## In4Ga2AlAsSb6 [Cm]
GGA-PBEsol results
Voigt–Reuss–Hill shear modulus: 24.76 GPa
E$_{VRH}$: 63.35 GPa
Γ-point frequency of the computational cell's topmost phonon branch: 303.2 cm^-1
Ga$_{6}$AlAsSb$_{6}$–In$_{6}$AlAsSb$_{6}$ mixing energy (Imm2 endmembers as reference): 5.413 meV atom⁻¹
ν (Hill average): 0.279
empirical-model Hv: 3.739 GPa